Calculated properties

r2SCAN run on SrBi(BO3)2 [C2/c] finished: luminous transmittance T_lum for a 10 nm thin film = 80 %, hyperbolic bandwidth = 0.79 eV, average interband dielectric loss factor ε″ over the 800–2500 nm band = 0.58
r2SCAN run on Sr2PdPt3Sn4 [P-4m2] finished: electronic DOS at the Fermi energy = 0.43 per eV per atom
r2SCAN run on Pd2InBi [Pbcm] finished: electronic DOS at the Fermi energy = 0.39 per eV per atom
r2SCAN+rVV10 shifted to the HSE06 gap run on ordered Rb0.6Na0.4I0.6Cl0.4 [I4/mmm, no. 139] finished: direct absorption edge (α = 1 μm⁻¹) = 4.79 eV, calculated offset of the absorption onset above the band gap = 0.05 eV, direct absorption edge (α = 10 μm⁻¹) = 5.68 eV, optical absorption coefficient for vertical transitions at a wavelength of 589 nm = 0.00 per μm, η_max of an ideal 0.5 μm thick solar cell (direct transitions only) = 0.0 %
r2SCAN run on Pt3As2 [Ibam, no. 72] finished: nearest-neighbour Pt–As distance = 2.39 Å
r2SCAN run on Mg3Si2As4 [C2/c, no. 15] finished: n(Si 3p) per atom summed over filled states = 2.5, n(As 4s) per atom summed over filled states = 1.7, As 4s-band center vs. VBM (occupied states) = -10.38 eV, n(As 4p) per atom summed over filled states = 4.3, As 4p-band center vs. VBM (occupied states) = -2.53 eV
r2SCAN+rVV10 shifted to the HSE06 gap run on C36H26N8 [P-1, no. 2] finished: long-wavelength refractive index = 1.95, optical dielectric constant = 3.78, index of refraction n for 589 nm light = 2.11, static electronic birefringence = 0.516, optical birefringence at 589 nm = 0.780, direct absorption edge (α = 1 μm⁻¹) = 2.78 eV
r2SCAN+U run on FeRhF6 [P-31c] finished: net spin moment = 0.62 μB/atom
r2SCAN run on MgPd4Ga3 [R-3m, no. 166] finished: hyperbolic bandwidth = 0.00 eV, average interband dielectric loss factor ε″ over the 800–2500 nm band = 24
r2SCAN+U run on CuMo3O10·H2O [Pnma, no. 62] finished: n(Cu 3d) per atom summed over filled states = 9.1, Cu 3d-band center vs. VBM (occupied states) = -3.29 eV, n(Mo 4d) per atom summed over filled states = 3.3, Mo 4d-band center vs. VBM (occupied states) = -3.92 eV, n(O 2p) per atom summed over filled states = 4.8, O 2p-band center vs. VBM (occupied states) = -2.50 eV
r2SCAN run on BaSnF4 [R-3m, no. 166] finished: electron density-of-states effective mass = 0.64 mₑ, 300 K effective density of conduction-band states N_C = 1.3e+19 per cm³, E_CB2 − E_CB1 = 1.82 eV, hole effective mass = 3.7 mₑ, hole density-of-states effective mass = 11 mₑ, effective density of states at the valence band edge at room temperature = 9e+20 per cm³
r2SCAN+U shifted to the HSE06 gap run on V3BO6 [Pnma, no. 62] finished: long-wavelength refractive index = 2.19, optical dielectric constant = 4.82, index of refraction n for 589 nm light = 2.41, static electronic birefringence = 0.113, optical birefringence at 589 nm = 0.315, direct absorption edge (α = 1 μm⁻¹) = 2.28 eV